First-principles data

With r2SCAN, we obtain for a Ga vacancy with added 3 H near the interface of amorphous SiO2 on amorphous InGaZnO4 (model 2) (2.4 Å into the amorphous InGaZnO4 from interface 1) (remark: one site in one model; includes a wider rearrangement of the stack; not checked against measurements) a binding energy, positive = bound, referenced to 3 separate H interstitial atoms 5.0 Å into the amorphous InGaZnO4, at EF = E_mid(a-InGaZnO4) of 2.33 eV.